Calculated properties

Compound; Symmetry; System; Method; Result
the transition state of the gas-phase ligand exchange RhCp(CO)2 + AlH3 → RhH(CO)2 + AlH2Cp; -; singlet path; ωB97X-D3(BJ); "Rh-C distance (breaking bond) 2.18 Å; Mayer bond order of the breaking Rh–C bond 0.97; Al-H distance (breaking bond) 1.93 Å; Mayer bond order of the breaking Al–H bond 0.31; Rh···H separation in the nascent bond 1.64 Å; Mayer bond order of the developing rhodium–hydrogen bond 0.62"
gas-phase protolysis Rh(cod)Cp + HCl → Rh(cod)Cl + CpH; -; cod: 1,5-cyclooctadiene; ωB97X-D3(BJ); "length of the reacting Rh–C bond in the first reactant 2.22 Å; Mayer bond order of the reacting Rh-C bond in the first reactant 1.81; first reactant's Hirshfeld charge on rhodium 0.35 e; reacting H-Cl bond distance in reactant 2 1.28 Å; H–Cl Mayer bond order in the second reactant (reacting bond) 0.99"
gas-phase proton-transfer reaction Rh(CH2CHCH2)(CO)2 + N2H4 → Rh(NH2NH)(CO)2 + CH3CHCH2; -; -; ωB97X-D3(BJ); "length of the reacting Rh–C bond in the first reactant 2.17 Å; Mayer bond order of the reacting Rh-C bond in the first reactant 1.51; first reactant's Hirshfeld charge on rhodium 0.16 e; reacting H-N bond distance in reactant 2 1.02 Å; H–N Mayer bond order in the second reactant (reacting bond) 0.99"
product complex of the gas-phase protolysis Rh(cod)Cp + N2H4 → Rh(NH2NH)(cod) + CpH; -; "singlet; cod: 1,5-cyclooctadiene"; ωB97X-D3(BJ); "Rh–C distance (bond broken in the reaction) 2.22 Å; Rh-C Mayer bond order (bond broken by the reaction) 1.05; H–N distance (bond broken in the reaction) 2.61 Å; H-N Mayer bond order (bond broken by the reaction) 0.00; Rh–N distance (bond formed in the reaction) 2.00 Å; MBO of the Rh–N bond that forms in the reaction 1.14"
first-order saddle point on the gas-phase ligand-exchange pathway from Rh(CH2CHCH2)3 + Al(CH3)2Cl to Rh(CH2CHCH2)2Cl + Al(CH2CHCH2)(CH3)2; -; step 1 of 2 on the singlet surface; ωB97X-D3(BJ); "Rh–C distance (bond broken in the reaction) 2.27 Å; Rh-C Mayer bond order (bond broken by the reaction) 0.94; Al–Cl distance (bond broken in the reaction) 2.21 Å; Al-Cl Mayer bond order (bond broken by the reaction) 0.85; Rh–Cl distance (bond formed in the reaction) 3.27 Å; MBO of the Rh–Cl bond that forms in the reaction 0.10"
the transition state of the gas-phase protolysis Rh(CH2CHCH2)3 + CH3CH(CH3)OH → Rh(CH3CH(CH3)O)(CH2CHCH2)2 + CH3CHCH2; -; singlet path; ωB97X-D3(BJ); "Rh-C distance (breaking bond) 2.30 Å; Mayer bond order of the breaking Rh–C bond 0.71; H-O distance (breaking bond) 1.27 Å; Mayer bond order of the breaking H–O bond 0.36; Rh···O separation in the nascent bond 2.14 Å; Mayer bond order of the developing rhodium–oxygen bond 0.39"
the gas-phase ligand exchange Rh(CH2CHCH2)3 + Al(CH3)3 → Rh(CH2CHCH2)2(CH3) + Al(CH2CHCH2)(CH3)2; -; -; ωB97X-D3(BJ); "d(Rh–C) of the new bond in the first product 2.03 Å; first-product Mayer bond order for the newly created Rh–C bond 0.98; partial atomic charge (Hirshfeld) on Rh in product 1 0.36 e; interatomic distance R(Al-C) of the newly created bond in the second product 2.00 Å; Al–C Mayer bond order in the second product (new bond) 1.48; charge on the aluminum centre in the second product by Hirshfeld partitioning 0.49 e"
the gas-phase protolysis Rh(cod)Cp + CH3OH → Rh(CH3O)(cod) + CpH; -; cod: 1,5-cyclooctadiene; ωB97X-D3(BJ); "length of the reacting Rh–C bond in the first reactant 2.22 Å; Mayer bond order of the reacting Rh-C bond in the first reactant 1.81; first reactant's Hirshfeld charge on rhodium 0.35 e; reacting H-O bond distance in reactant 2 0.96 Å; H–O Mayer bond order in the second reactant (reacting bond) 0.98"
the transition state of the gas-phase ligand exchange Rh(CH2CHCH2)3 + BH3 → RhH(CH2CHCH2)2 + BH2CH2CHCH2; -; singlet path, step 1 of 2; ωB97X-D3(BJ); "Rh–C distance (bond broken in the reaction) 2.15 Å; Rh-C Mayer bond order (bond broken by the reaction) 1.38; B–H distance (bond broken in the reaction) 1.21 Å; B-H Mayer bond order (bond broken by the reaction) 0.93; Rh–H distance (bond formed in the reaction) 2.67 Å; MBO of the Rh–H bond that forms in the reaction 0.03"
ligand-exchange intermediate for Rh(CH2CHCH2)3(g) + AlH3(g) → RhH(CH2CHCH2)2(g) + AlH2(CH2CHCH2)(g); -; spin singlet, original and newly formed bonds coexisting; ωB97X-D3(BJ); "Rh–C distance (bond broken in the reaction) 2.34 Å; Rh-C Mayer bond order (bond broken by the reaction) 0.72; Al–H distance (bond broken in the reaction) 1.75 Å; Al-H Mayer bond order (bond broken by the reaction) 0.40; Rh–H distance (bond formed in the reaction) 1.65 Å; MBO of the Rh–H bond that forms in the reaction 0.52"
first-order saddle point on the gas-phase ligand-exchange pathway from Rh(CH2CHCH2)(CO)2 + Si2H6 to RhH(CO)2 + CH2CHCH2SiH2SiH3; -; step 2 of 2 on the singlet surface; ωB97X-D3(BJ); "Rh–C distance (bond broken in the reaction) 2.23 Å; Rh-C Mayer bond order (bond broken by the reaction) 0.99; Si–H distance (bond broken in the reaction) 3.05 Å; Si-H Mayer bond order (bond broken by the reaction) 0.00; Rh–H distance (bond formed in the reaction) 1.58 Å; MBO of the Rh–H bond that forms in the reaction 0.80"
copper (Cu); Fm-3m; Rh_Cu-C_i pair, 108-atom host supercell; r2SCAN; Rh–C distance in the lowest-energy configuration found 1.87 Å
gas-phase Rh(CH2CHCH2)(CO)2···BH3 adduct formed prior to ligand exchange to RhH(CO)2 and BH2CH2CHCH2; -; calculated as a singlet; ωB97X-D3(BJ); "Rh–C distance (bond broken in the reaction) 2.16 Å; Rh-C Mayer bond order (bond broken by the reaction) 1.64; B–H distance (bond broken in the reaction) 1.21 Å; B-H Mayer bond order (bond broken by the reaction) 0.95; Rh–H distance (bond formed in the reaction) 2.81 Å; MBO of the Rh–H bond that forms in the reaction 0.02"
transition state of the gas-phase protolysis Rh(CH2CHCH2)3 + HN(CH3)2 → Rh(CH2CHCH2)2(N(CH3)2) + CH3CHCH2; -; reaction path with 2S+1 = 1; ωB97X-D3(BJ); "Rh-C distance (breaking bond) 2.32 Å; Mayer bond order of the breaking Rh–C bond 0.76; H-N distance (breaking bond) 1.38 Å; Mayer bond order of the breaking H–N bond 0.30; Rh···N separation in the nascent bond 2.11 Å; Mayer bond order of the developing rhodium–nitrogen bond 0.46"
the gas-phase ligand exchange RhCl(PF3)2 + Zn(C2H5)2 → Rh(C2H5)(PF3)2 + Zn(C2H5)Cl; -; -; ωB97X-D3(BJ); "d(Rh–C) of the new bond in the first product 2.06 Å; first-product Mayer bond order for the newly created Rh–C bond 0.81; partial atomic charge (Hirshfeld) on Rh in product 1 0.04 e; interatomic distance R(Zn-Cl) of the newly created bond in the second product 2.11 Å; Zn–Cl Mayer bond order in the second product (new bond) 1.02; charge on the zinc centre in the second product by Hirshfeld partitioning 0.50 e"
reactant-side complex along the gas-phase abstraction path from RhCl3 + CH3 to RhCl2 + CH3Cl; -; multiplicity = 2; ωB97X-D3(BJ); "length of the extra rhodium-carbon bond connecting the two reaction partners 1.99 Å; Rh–C Mayer BO (additional inter-reactant bond) 1.04; net charge of the first reactant fragment from Hirshfeld population analysis -0.04 e; N_α − N_β on the first reactant fragment 1.02"
gaseous Rh(C5Me5)⁻; -; quartet, anion of: (pentamethylcyclopentadienyl)rhodium; ωB97X-D3(BJ); Rh–C distance (center to ligand) 2.294 Å
gaseous RhMeF⁺; -; triplet, cation of: fluoro(methyl)rhodium; ωB97X-D3(BJ); "r(Rh-C) 1.977 Å; r(Rh-F) 1.823 Å; C–Rh–F interatomic angle 97 deg"
the transition state of the gas-phase ligand exchange Rh(cod)Cp + Al(CH3)3 → Rh(CH3)(cod) + Al(CH3)2Cp; -; "singlet path, step 1 of 2; cod: 1,5-cyclooctadiene"; ωB97X-D3(BJ); "Rh–C distance (bond broken in the reaction) 2.22 Å; Rh-C Mayer bond order (bond broken by the reaction) 1.17; Al–C distance (bond broken in the reaction) 1.99 Å; Al-C Mayer bond order (bond broken by the reaction) 0.98; Rh–C distance (bond formed in the reaction) 3.00 Å; MBO of the Rh–C bond that forms in the reaction 0.09"
the gas-phase silylation Rh(EtCp)(CO)2 + SiH4 → Rh(SiH3)(CO)2 + EtCpH; -; EtCpH: 1-ethylcyclopentadiene; ωB97X-D3(BJ); "length of the reacting Rh–C bond in the first reactant 2.22 Å; Mayer bond order of the reacting Rh-C bond in the first reactant 1.67; first reactant's Hirshfeld charge on rhodium 0.21 e; reacting H-Si bond distance in reactant 2 1.48 Å; H–Si Mayer bond order in the second reactant (reacting bond) 0.96"
gas-phase proton-transfer reaction Rh(CH2CHCH2)(CO)2 + CH3OH → Rh(CH3O)(CO)2 + CH3CHCH2; -; -; ωB97X-D3(BJ); "length of the reacting Rh–C bond in the first reactant 2.17 Å; Mayer bond order of the reacting Rh-C bond in the first reactant 1.51; first reactant's Hirshfeld charge on rhodium 0.16 e; reacting H-O bond distance in reactant 2 0.96 Å; H–O Mayer bond order in the second reactant (reacting bond) 0.98"
an intermediate of the gas-phase ligand exchange Rh(CH2CHCH2)(CO)2 + Si2H6 → RhH(CO)2 + CH2CHCH2SiH2SiH3; -; singlet, whose only reacting bonds are the old Rh-C and the new Rh-H; ωB97X-D3(BJ); "Rh–C distance (bond broken in the reaction) 2.15 Å; Rh-C Mayer bond order (bond broken by the reaction) 1.53; Si–H distance (bond broken in the reaction) 2.28 Å; Si-H Mayer bond order (bond broken by the reaction) 0.13; Rh–H distance (bond formed in the reaction) 1.58 Å; MBO of the Rh–H bond that forms in the reaction 0.76"
intermediate of the gas-phase ligand exchange Rh(MeCp)(chd) + AlH3 → RhH(chd) + AlH2(MeCp); -; "singlet, with both the old and the new bonds; chd: 1,3-cyclohexadiene"; ωB97X-D3(BJ); "Rh–C distance (bond broken in the reaction) 2.51 Å; Rh-C Mayer bond order (bond broken by the reaction) 0.50; Al–H distance (bond broken in the reaction) 1.79 Å; Al-H Mayer bond order (bond broken by the reaction) 0.51; Rh–H distance (bond formed in the reaction) 1.72 Å; MBO of the Rh–H bond that forms in the reaction 0.43"
the gas-phase protolysis Rh(CH2CHCH2)(CO)2 + HI → RhI(CO)2 + CH3CHCH2; -; -; ωB97X-D3(BJ); "length of the reacting Rh–C bond in the first reactant 2.17 Å; Mayer bond order of the reacting Rh-C bond in the first reactant 1.51; first reactant's Hirshfeld charge on rhodium 0.16 e; reacting H-I bond distance in reactant 2 1.61 Å; H–I Mayer bond order in the second reactant (reacting bond) 0.99"
transition state of the gas-phase protolysis Rh(C2H4)2Cp + HCOOH → Rh(C2H4)2(HCOO) + CpH; -; reaction path with 2S+1 = 1; ωB97X-D3(BJ); "Rh-C distance (breaking bond) 2.30 Å; Mayer bond order of the breaking Rh–C bond 0.76; H-O distance (breaking bond) 1.24 Å; Mayer bond order of the breaking H–O bond 0.44; Rh···O separation in the nascent bond 2.12 Å; Mayer bond order of the developing rhodium–oxygen bond 0.34"
vapor-phase conversion of Rh(CH2CHCH2)3 and AlH(CH3)2 into RhH(CH2CHCH2)2 and Al(CH2CHCH2)(CH3)2 by exchange of ligands; -; -; ωB97X-D3(BJ); "length of the reacting Rh–C bond in the first reactant 2.13 Å; Mayer bond order of the reacting Rh-C bond in the first reactant 1.77; first reactant's Hirshfeld charge on rhodium 0.39 e; reacting Al-H bond distance in reactant 2 1.59 Å; Al–H Mayer bond order in the second reactant (reacting bond) 0.94; net atomic charge of Al in the second reactant from Hirshfeld analysis 0.55 e"
vapor-phase conversion of Rh(CH2CHCH2)3 and AlCl3 into Rh(CH2CHCH2)2Cl and Al(CH2CHCH2)Cl2 by exchange of ligands; -; -; ωB97X-D3(BJ); "length of the reacting Rh–C bond in the first reactant 2.13 Å; Mayer bond order of the reacting Rh-C bond in the first reactant 1.77; first reactant's Hirshfeld charge on rhodium 0.39 e; reacting Al-Cl bond distance in reactant 2 2.07 Å; Al–Cl Mayer bond order in the second reactant (reacting bond) 1.27; net atomic charge of Al in the second reactant from Hirshfeld analysis 0.54 e"
the gas-phase protolysis Rh(CH2CHCH2)3 + CH3CH(CH3)OH → Rh(CH3CH(CH3)O)(CH2CHCH2)2 + CH3CHCH2; -; -; ωB97X-D3(BJ); "length of the reacting Rh–C bond in the first reactant 2.13 Å; Mayer bond order of the reacting Rh-C bond in the first reactant 1.77; first reactant's Hirshfeld charge on rhodium 0.39 e; reacting H-O bond distance in reactant 2 0.96 Å; H–O Mayer bond order in the second reactant (reacting bond) 0.98"
the gas-phase ligand exchange Rh(CH2CHCHCH2)Cp + Al(CH3)3 → Rh(CH2CHCHCH2)(CH3) + Al(CH3)2Cp; -; -; ωB97X-D3(BJ); "d(Rh–C) of the new bond in the first product 2.02 Å; first-product Mayer bond order for the newly created Rh–C bond 0.94; partial atomic charge (Hirshfeld) on Rh in product 1 0.32 e; interatomic distance R(Al-C) of the newly created bond in the second product 2.26 Å; Al–C Mayer bond order in the second product (new bond) 1.88; charge on the aluminum centre in the second product by Hirshfeld partitioning 0.50 e"
reactant complex of the gas-phase ligand exchange RhCp(CO)2 + AlH3 → RhH(CO)2 + AlH2Cp; -; calculated as a singlet; ωB97X-D3(BJ); "Rh–C distance (bond broken in the reaction) 2.21 Å; Rh-C Mayer bond order (bond broken by the reaction) 1.85; Al–H distance (bond broken in the reaction) 1.60 Å; Al-H Mayer bond order (bond broken by the reaction) 0.94; Rh–H distance (bond formed in the reaction) 3.33 Å; MBO of the Rh–H bond that forms in the reaction 0.02"
the gas-phase ligand exchange Rh(CH2CHCH2)(CO)2 + BH3 → RhH(CO)2 + BH2CH2CHCH2; -; -; ωB97X-D3(BJ); "length of the reacting Rh–C bond in the first reactant 2.17 Å; Mayer bond order of the reacting Rh-C bond in the first reactant 1.51; first reactant's Hirshfeld charge on rhodium 0.16 e; reacting B-H bond distance in reactant 2 1.20 Å; B–H Mayer bond order in the second reactant (reacting bond) 0.98; net atomic charge of B in the second reactant from Hirshfeld analysis 0.18 e"
intermediate of the gas-phase ligand exchange Rh(cod)Cp + AlH3 → RhH(cod) + AlH2Cp; -; "singlet, with both the old and the new bonds; cod: 1,5-cyclooctadiene"; ωB97X-D3(BJ); "Rh–C distance (bond broken in the reaction) 2.28 Å; Rh-C Mayer bond order (bond broken by the reaction) 0.73; Al–H distance (bond broken in the reaction) 1.75 Å; Al-H Mayer bond order (bond broken by the reaction) 0.43; Rh–H distance (bond formed in the reaction) 1.63 Å; MBO of the Rh–H bond that forms in the reaction 0.54"